First-principles data

gaseous OsMe4 (name: tetramethylosmium) was studied in binary-encounter-Bethe (BEB) theory on G0W0 levels//ωB97X-D3(BJ) (remark: not checked against measurements), where its total cross section for ionization by electron impact at 50 eV equals 21.3 Å², its total cross section for ionization by electron impact at 70 eV equals 22.0 Å², its total cross section for ionization by electron impact at 100 eV equals 21.0 Å², its total cross section for ionization by electron impact at 200 eV equals 16.3 Å², its total cross section for ionization by electron impact at 500 eV equals 9.39 Å² and its total cross section for ionization by electron impact at 1000 eV equals 5.65 Å². gaseous Mo(CO)4(N2) (name: tetracarbonyl(dinitrogen)molybdenum) was studied in binary-encounter-Bethe (BEB) theory on G0W0 levels//ωB97X-D3(BJ) (remark: not checked against measurements), where its total cross section for ionization by electron impact at 50 eV equals 19.3 Å², its total cross section for ionization by electron impact at 70 eV equals 21.0 Å², its total cross section for ionization by electron impact at 100 eV equals 21.2 Å², its total cross section for ionization by electron impact at 200 eV equals 17.7 Å², its total cross section for ionization by electron impact at 500 eV equals 10.9 Å² and its total cross section for ionization by electron impact at 1000 eV equals 6.71 Å². Within binary-encounter-Bethe (BEB) theory on G0W0 levels//ωB97X-D3(BJ), gaseous Sn(dmamp)2 (name: bis(1-dimethylamino-2-methyl-2-propoxo)tin) (remark: not checked against measurements) is found to have a total cross section for ionization by electron impact at 50 eV of 46.4 Å², a total cross section for ionization by electron impact at 70 eV of 49.0 Å², a total cross section for ionization by electron impact at 100 eV of 47.5 Å², a total cross section for ionization by electron impact at 200 eV of 37.5 Å², a total cross section for ionization by electron impact at 500 eV of 22.0 Å² and a total cross section for ionization by electron impact at 1000 eV of 13.3 Å². gaseous Nb(OEt)4 (name: tetraethoxoniobium) was studied in binary-encounter-Bethe (BEB) theory on G0W0 levels//ωB97X-D3(BJ) (remark: not checked against measurements), where its total cross section for ionization by electron impact at 50 eV equals 34.1 Å², its total cross section for ionization by electron impact at 70 eV equals 36.6 Å², its total cross section for ionization by electron impact at 100 eV equals 36.0 Å², its total cross section for ionization by electron impact at 200 eV equals 29.1 Å², its total cross section for ionization by electron impact at 500 eV equals 17.3 Å² and its total cross section for ionization by electron impact at 1000 eV equals 10.6 Å². Within binary-encounter-Bethe (BEB) theory on G0W0 levels//ωB97X-D3(BJ), gaseous TaCl3(OH) (name: trichloro(hydroxo)tantalum) (remark: not checked against measurements) is found to have a total cross section for ionization by electron impact at 50 eV of 16.2 Å², a total cross section for ionization by electron impact at 70 eV of 17.0 Å², a total cross section for ionization by electron impact at 100 eV of 16.4 Å², a total cross section for ionization by electron impact at 200 eV of 12.9 Å², a total cross section for ionization by electron impact at 500 eV of 7.48 Å² and a total cross section for ionization by electron impact at 1000 eV of 4.52 Å². gaseous Ru(acac)2 (name: bis(acetylacetonato)ruthenium) was studied in binary-encounter-Bethe (BEB) theory on G0W0 levels//ωB97X-D3(BJ) (remark: not checked against measurements), where its total cross section for ionization by electron impact at 50 eV equals 36.9 Å², its total cross section for ionization by electron impact at 70 eV equals 39.4 Å², its total cross section for ionization by electron impact at 100 eV equals 38.8 Å², its total cross section for ionization by electron impact at 200 eV equals 31.5 Å², its total cross section for ionization by electron impact at 500 eV equals 18.8 Å² and its total cross section for ionization by electron impact at 1000 eV equals 11.5 Å². gaseous B(NH2)2 (name: diamidoboron) was studied in binary-encounter-Bethe (BEB) theory on G0W0 levels//ωB97X-D3(BJ) (remark: not checked against measurements), where its total cross section for ionization by electron impact at 50 eV equals 7.35 Å², its total cross section for ionization by electron impact at 70 eV equals 7.74 Å², its total cross section for ionization by electron impact at 100 eV equals 7.52 Å², its total cross section for ionization by electron impact at 200 eV equals 5.97 Å², its total cross section for ionization by electron impact at 500 eV equals 3.51 Å² and its total cross section for ionization by electron impact at 1000 eV equals 2.13 Å². Within binary-encounter-Bethe (BEB) theory on Hartree-Fock orbitals with an ωB97M-V threshold, gaseous Ni(OH)(iPr-amd) (name: (N,N'-diisopropylacetamidinato)(hydroxo)nickel) (remark: not checked against measurements) is found to have a total cross section for ionization by electron impact at 50 eV of 24.9 Å², a total cross section for ionization by electron impact at 70 eV of 27.2 Å², a total cross section for ionization by electron impact at 100 eV of 27.3 Å², a total cross section for ionization by electron impact at 200 eV of 22.6 Å², a total cross section for ionization by electron impact at 500 eV of 13.9 Å² and a total cross section for ionization by electron impact at 1000 eV of 8.57 Å². gaseous Cr(C6H6) (name: (benzene)chromium) was studied in binary-encounter-Bethe (BEB) theory on Hartree-Fock orbitals with an ωB97M-V threshold (remark: not checked against measurements), where its total cross section for ionization by electron impact at 50 eV equals 16.1 Å², its total cross section for ionization by electron impact at 70 eV equals 16.8 Å², its total cross section for ionization by electron impact at 100 eV equals 16.3 Å², its total cross section for ionization by electron impact at 200 eV equals 13.1 Å², its total cross section for ionization by electron impact at 500 eV equals 7.88 Å² and its total cross section for ionization by electron impact at 1000 eV equals 4.84 Å². gaseous Mo(CO)2(NO) (name: dicarbonyl(nitrosyl)molybdenum) was studied in binary-encounter-Bethe (BEB) theory on G0W0 levels//ωB97X-D3(BJ) (remark: not checked against measurements), where its total cross section for ionization by electron impact at 50 eV equals 14.8 Å², its total cross section for ionization by electron impact at 70 eV equals 15.9 Å², its total cross section for ionization by electron impact at 100 eV equals 15.9 Å², its total cross section for ionization by electron impact at 200 eV equals 13.2 Å², its total cross section for ionization by electron impact at 500 eV equals 8.02 Å² and its total cross section for ionization by electron impact at 1000 eV equals 4.94 Å². gaseous Mo(C6H6)(CO)3 (name: (benzene)tricarbonylmolybdenum) was studied in binary-encounter-Bethe (BEB) theory on G0W0 levels//ωB97X-D3(BJ) (remark: not checked against measurements), where its total cross section for ionization by electron impact at 50 eV equals 27.9 Å², its total cross section for ionization by electron impact at 70 eV equals 29.7 Å², its total cross section for ionization by electron impact at 100 eV equals 29.2 Å², its total cross section for ionization by electron impact at 200 eV equals 23.6 Å², its total cross section for ionization by electron impact at 500 eV equals 14.1 Å² and its total cross section for ionization by electron impact at 1000 eV equals 8.60 Å². Within binary-encounter-Bethe (BEB) theory on G0W0 levels//ωB97X-D3(BJ), gaseous Mg(allyl) (name: (allyl)magnesium) (remark: not checked against measurements) is found to have a total cross section for ionization by electron impact at 50 eV of 11.9 Å², a total cross section for ionization by electron impact at 70 eV of 11.9 Å², a total cross section for ionization by electron impact at 100 eV of 11.1 Å², a total cross section for ionization by electron impact at 200 eV of 8.31 Å², a total cross section for ionization by electron impact at 500 eV of 4.67 Å² and a total cross section for ionization by electron impact at 1000 eV of 2.79 Å². Within binary-encounter-Bethe (BEB) theory on G0W0 levels//ωB97X-D3(BJ), gaseous Al(NH2)2 (name: diamidoaluminium) (remark: not checked against measurements) is found to have a total cross section for ionization by electron impact at 50 eV of 8.87 Å², a total cross section for ionization by electron impact at 70 eV of 9.12 Å², a total cross section for ionization by electron impact at 100 eV of 8.69 Å², a total cross section for ionization by electron impact at 200 eV of 6.72 Å², a total cross section for ionization by electron impact at 500 eV of 3.88 Å² and a total cross section for ionization by electron impact at 1000 eV of 2.33 Å². gaseous WCp (name: (cyclopentadienyl)tungsten) was studied in binary-encounter-Bethe (BEB) theory on G0W0 levels//ωB97X-D3(BJ) (remark: not checked against measurements; a ground state's spin is unsure; a structure keeps a stray imaginary mode), where its total cross section for ionization by electron impact at 50 eV equals 19.7 Å², its total cross section for ionization by electron impact at 70 eV equals 20.0 Å², its total cross section for ionization by electron impact at 100 eV equals 18.9 Å², its total cross section for ionization by electron impact at 200 eV equals 14.5 Å², its total cross section for ionization by electron impact at 500 eV equals 8.33 Å² and its total cross section for ionization by electron impact at 1000 eV equals 5.01 Å². Within binary-encounter-Bethe (BEB) theory on G0W0 levels//ωB97X-D3(BJ), gaseous YI (name: yttrium monoiodide) (remark: not checked against measurements) is found to have a total cross section for ionization by electron impact at 50 eV of 12.6 Å², a total cross section for ionization by electron impact at 70 eV of 11.9 Å², a total cross section for ionization by electron impact at 100 eV of 10.7 Å², a total cross section for ionization by electron impact at 200 eV of 7.59 Å², a total cross section for ionization by electron impact at 500 eV of 4.12 Å² and a total cross section for ionization by electron impact at 1000 eV of 2.42 Å². gaseous Si(vinyl) (name: vinylsilicon) was studied in binary-encounter-Bethe (BEB) theory on G0W0 levels//ωB97X-D3(BJ) (remark: not checked against measurements), where its total cross section for ionization by electron impact at 50 eV equals 9.46 Å², its total cross section for ionization by electron impact at 70 eV equals 9.48 Å², its total cross section for ionization by electron impact at 100 eV equals 8.82 Å², its total cross section for ionization by electron impact at 200 eV equals 6.59 Å², its total cross section for ionization by electron impact at 500 eV equals 3.69 Å² and its total cross section for ionization by electron impact at 1000 eV equals 2.20 Å².